compound  symmetry  case  method  remark  result
o-HfO2  Pca2_1, no. 29  O-site F, 3-fold Hf-coordinated O site, mean distance 2.10 Å, total magnetic moment 0 μB for q = +1 and 1 μB for q = 0  DD-r2SCAN  one charge is never the lowest (negative U); from an extrapolated curve; such barriers missed their lab check, and real ones can be far lower  classical barrier for electron capture at charge state +1 (configuration-coordinate diagram) 0.01 eV; non-radiative electron-capture barrier by Marcus theory, starting from charge state +1 0.03 eV
one Hf atom on free-standing graphene with a divacancy whose 4 rim atoms each carry one H  -  -  r2SCAN+rVV10  this method missed its lab check  penetration transition-state energy vs. free atom -2.30 eV; formation energy of the pass-through transition state, referenced to bulk Hf 4.39 eV; energy difference between the penetration transition state and an adatom on the pristine sheet, positive if the transition state is higher -0.66 eV
pristine TiN(100) compared to amorphous Si3N4 bearing NH2 (4.3 nm⁻²) and NH (4.3 nm⁻²)  -  initial uptake of tricarbonyl(trimethylenemethane)ruthenium after the inhibitor trimethoxy(propyl)silane (100 Pa; a layer with a one-molecule gap in each cell wherever it stays), under 10 Pa of precursor  transition-state theory on r2SCAN+rVV10 (no better than guessing on published processes)  this method missed its lab check on sticking probabilities; first steps on ideal surfaces, not a film's selectivity; one patch of a glass that a learned potential made; the limits are for a further step that takes 1 s or no time; the slab has a lower form; this approach missed its lab check on selectivity  lower bound on log₁₀(r_TiN(100)/r_Si3N4) at 150 °C 9.8; lower bound on log₁₀(r_TiN(100)/r_Si3N4) at 250 °C 5.3; lower bound on log₁₀(r_TiN(100)/r_Si3N4) at 350 °C 2.3; upper bound on log10(r_TiN(100)/r_Si3N4) at 150 °C 13.8; upper bound on log10(r_TiN(100)/r_Si3N4) at 250 °C 13.8; upper bound on log10(r_TiN(100)/r_Si3N4) at 350 °C 12.1
gas-phase ligand exchange SiH3N(CH3)2 + AlH3 → SiH4 + AlH2(N(CH3)2)  -  -  r2SCAN-D4//ωB97X-D3(BJ)  not checked against measurements  enthalpy of the singlet transition state relative to the separated reactants at 298 K -57.7 kJ mol⁻¹
non-crystalline In–Ga–Zn oxide with [In]:[Ga]:[Zn] = 2:1:1  -  O atom (bonded to 2 In and 1 Ga; 2.95 Å from the defect) at an O vacancy holding two H (charge +2; as one H on metal and a hydroxyl; the missing O was bonded to 4 In; nearest metals In at 2.0 Å, In at 2.3 Å, In at 2.4 Å, In at 2.7 Å and In at 3.6 Å)  HSE06 on r2SCAN geometries  such values missed their lab check; a learned potential made the glass  ¹⁷O C_Q 6.11 MHz
adsorbed cyclo-C(CH2CH3)CH2CH2CH2CHCH on the (0001) surface of ruthenium  -  -  rev-vdW-DF2  -  d_min(C–Ru), adsorbate C to surface Ru 2.16 Å; d_min(H–Ru), adsorbate H to surface Ru 2.00 Å; length of the longest C-C bond within the adsorbed species 1.53 Å
interstitial oxygen in amorphous indium gallium zinc oxide (In:Ga:Zn = 4:2:3)  -  site whose q = 0 optimized structure is a peroxide, cation distances 1.91 Å (Zn) and 2.18 Å (In) for one O, 2.22, 2.28 and 2.31 Å (all In) for the other, n-type limit with EF at the CBM, ½O2 reservoir  hybrid DFT (HSE06)  a learned potential made the glass; not checked against measurements, and a related check on crystals missed; one site in one model  formation energy at charge 0 1.04 eV; formation energy at charge -2 -1.12 eV
bare MgO (100) substrate  -  surface Mg atom (bonded to 5 O, and to O of the adsorbate; 0.1 Å above the adsorbate-free surface's top heavy atom) beside intact adsorbed MeOH, coverage 0.71 × 10¹⁴ cm⁻²  HSE06 ΔSCF on r2SCAN+rVV10 geometries  its calibration, in a metal, may not carry over  Mg 2p3/2 core-electron binding energy (CEBE) from the adsorbate-free substrate's vacuum level on a scale anchored to one measured line 53.78 eV
β-Ga2O3  C2/m  Si on Ga's site next to a vacancy of Ga, charge -1, spin 1/2, on the Ga site with 4 O at a mean 1.84 Å and the Ga site with 4 O at a mean 1.84 Å, about Cs symmetry, nucleus: Si with 6 O at 1.74 to 1.86 Å, part of the defect, 3.82 Å from the atom with the most spin  PBEsol on HSE06 geometries  this charge is never the stable one  spin-up minus spin-down electron count in the atom's Voronoi cell -0.001 electrons
alpha-quartz GeO2  -  H–H defect pair (H(i)–H(i)), lowest-energy configuration for each charge state  DFT (r2SCAN)  the pair may not be bound; not checked against measurements  trace of the relaxation volume tensor for q = +2, EF at the VBM -3.4 Å³; relaxation volume for q = +2, EF at the CBM 9.9 Å³; rate of change of the formation energy with equibiaxial tensile strain in (001), charge +2, Fermi level at the top of the valence band 50 meV/%; lowest slope of formation energy vs. tensile strain among defect orientations, uniaxial stress along [100], charge +2, Fermi level at the valence band maximum 4 meV/%; max ∂E_form/∂ε for [100] uniaxial stress, tension positive, maximum taken over orientations, charge state q = +2, εF = VBM 43 meV/%
2H-MoTe2  P63/mmc  Sb on Mo's site  DD-RSH-CAM  -  nearest-neighbour Sb–Te distance, charge state -2 2.86 Å; off-center distance of the Sb dopant, charge state -2 0.44 Å
Si(110), with one H on each top Si atom  -  etch step (*Si)(*SiH)2SiH + H2(g) → (*Si)(*SiH)SiH2 + *SiH2 (H2 breaking the Si-Si chain bond), 1.25 nm² cell  RPBE//r2SCAN+rVV10  not checked against measurements  adsorption energy ΔE_ads of the unreacted species (more negative = more strongly bound) 0.01 eV; ΔE (separated reactants → product) 1.15 eV
gaseous CH2=CMeCOOMe⁺  -  doublet, cation of: methyl methacrylate  ωB97X-D3(BJ)  -  highest Hirshfeld spin population on one C atom that bears no H 0.19; Hirshfeld group spin population ρ_spin(CH2) 0.41
low-density a-InGaZnO4 (ρ = 5.24 g/cm³)  -  H atom (of a hydroxyl; nearest O at 0.967 and 2.33 Å; its O has Zn at 1.96 Å (which has 4 O), Zn at 2.01 Å (4 O)) at interstitial H (charge -1; as a hydroxyl; nearest metals Zn at 2.4 Å, Zn at 2.4 Å, Ga at 2.7 Å, In at 3.0 Å and Zn at 3.4 Å)  LAK on r2SCAN geometries  such values missed their lab check, which had only other elements; a learned potential made the glass; metals trap two of the electrons, and in HSE06 such forms are almost never as stable as charge +1; includes a lasting rearrangement of the glass  electric quadrupole coupling constant C_Q of the ²H nucleus 0.301 MHz; ηQ 0.03
aqueous Al(OH)2(H2O)-OAl(OH)2(H2O) + H2PO4⁻ reaction (Al–O cleavage, Al2O3 cluster model)  -  3 additional explicit water molecules, 1 M etchant, pathway in which the metal first binds the incoming group  ωB97M-V/SMD//B3LYP-D4  this method missed its lab check; includes the metal's uptake of water; the metal may hold too few waters; forms with a further bridge, which can be much lower, were left out  electronic energy of the reactant complex relative to the isolated reactants -85.1 kJ mol⁻¹; electronic energy of the first transition state (Al-O bond formation) relative to the separated reactants -73.8 kJ mol⁻¹; ΔEel of the intermediate vs. separated reactants (scissile bond intact, new non-aqua ligand on the metal) -125.7 kJ mol⁻¹; electronic energy of the aluminum–oxygen bond cleavage transition state (TS2) referenced to the infinitely separated reactants -89.2 kJ mol⁻¹; electronic energy of the product complex relative to the isolated reactants -106.3 kJ mol⁻¹
CH2NH2(ads) → CH2(ads) + NH2(ads) on Cu(111)  -  -  harmonic transition-state theory on optB88-vdW//rev-vdW-DF2  the same calculation in rev-vdW-DF2 missed its lab check on barriers  log10 kf(200 °C) in s⁻¹ -1.1; log10 kf(300 °C) in s⁻¹ 1.4; log10 kf(400 °C) in s⁻¹ 3.1; log₁₀(k_−1/s⁻¹), reverse step, per site with θ = 1 for each reacting adsorbate, T = 300 °C 5.3
NH2/NH-terminated amorphous Si3N4 (4.3 NH2/nm², 4.3 NH/nm²)  -  reaction N-H* + Ru(tmm)(CO)3 → N-Ru(CO)3(tmm·H)* (Ru(tmm)(CO)3 = tricarbonyl(trimethylenemethane)ruthenium) at a full inhibitor layer of dichlorodimethylsilane (bound by SiMe2Cl2 + H* → SiC2H6Cl* + HCl; 2.6 per nm²), 1.16 nm² supercell  r2SCAN+rVV10  not checked against measurements; from a constrained structure, not a true saddle; its edge-sharing tetrahedra may be unusually reactive; one patch of a glass that a learned potential made; the slab has a lower form  transition-state energy referenced to the reactants at infinite separation 2.08 eV; activation energy from the adsorbed state 2.63 eV; inhibitor-induced shift in transition-state energy (inhibited minus uninhibited surface, each at its best site) 1.71 eV
splitting of SiF3–CH3 (a cluster mimicking low-k organosilica) at the Si–C bond by HF under aqueous conditions  -  6 extra explicit H2O, [etchant] = 1 M, associative alternative to the lowest pathway found  LC-ωPBE-D3(BJ)/SMD//B3LYP-D4  this method missed its lab check  overall free-energy barrier ΔG‡ (25 °C, largest climb from the reactants or any earlier minimum) 148.7 kJ mol⁻¹
In3AlAs4  P-43m  W on Al's site, an ordered alloy  r2SCAN+rVV10  the spin is unsure  unpaired-spin count for q = +2 1; unpaired-spin count for q = +1 2; m_loc(W), q = +2, PAW-sphere projection 0.81 μB; m_loc(W), q = +1, PAW-sphere projection 1.52 μB
alpha-Al2O3  -  Al-site Cu, charge 0, spin 1, about C3 symmetry, nucleus: O with 4 Al at 1.85 to 1.98 Å, 4.18 Å from the atom with the most spin, mean of 3 alike  DD-PBE0 on HSE06 geometries  -  ¹⁷O Fermi contact term -1.55 MHz; uniaxial hyperfine constant b of the oxygen-17 nucleus (A∥ = a + 2b) -0.72 MHz; ¹⁷O quadrupolar coupling constant CQ 2.36 MHz; spin-up minus spin-down electron count in the atom's Voronoi cell 0.007 electrons
Al(CH2CHCH2)Cl* fragmentation step giving AlCl* + CH2CHCH2* on an IrAl(110) slab with an Al/Ir mixed termination  -  -  harmonic transition-state theory on r2SCAN+rVV10//rev-vdW-DF2  the same calculation in rev-vdW-DF2 missed its lab check on barriers  log10 kf(200 °C) in s⁻¹ 9.4; log10 kf(300 °C) in s⁻¹ 10.0; log10 kf(400 °C) in s⁻¹ 10.4; log₁₀(k_−1/s⁻¹), reverse step, per site with θ = 1 for each reacting adsorbate, T = 300 °C 5.8
bare TiN(100)  -  surface Ti atom (bonded to 5 N, and to I of the adsorbate; 0.1 Å below the adsorbate-free surface's top heavy atom) beside intact adsorbed EtI, coverage 0.86 per nm²  r2SCAN on r2SCAN+rVV10 geometries  -  initial-state Bader charge of Ti (no core hole) 1.81 e; Bader charge of Ti with the core hole (hole charge included) 1.43 e
W-site Ta in free-standing 2H-WS2 single layer  -  -  rev-vdW-DF2  a lower bound, as the guest's own compounds aren't counted; not checked against measurements  ΔEf, neutral charge state, W-rich, Ta supplied by bcc Ta -0.42 eV; ΔEf, neutral charge state, S-rich, Ta supplied by bcc Ta -2.91 eV
aqueous cleavage of the B-N bond of B(OH)2-NHB(NH2)2 (a cluster model of boron nitride) by HF  -  with 3 extra explicit water molecules and 1 M etchant, via an associative route  LC-ωPBE-D3(BJ)/SMD//B3LYP-D4  this method missed its lab check  ΔG of the reactant complex vs. separated reactants (25 °C) 8.1 kJ mol⁻¹; ΔG of TS1 for B-F bond formation at 25 °C with respect to the separate reactants 60.7 kJ mol⁻¹; G(adduct intermediate) − G(separated reactants) at 25 °C -11.2 kJ mol⁻¹; ΔG(isolated reactants → transition state 2) for cleavage of the B–N bond at 25 °C 18.9 kJ mol⁻¹; relative Gibbs energy of the post-reaction complex (25 °C, separated reactants as zero) -16.6 kJ mol⁻¹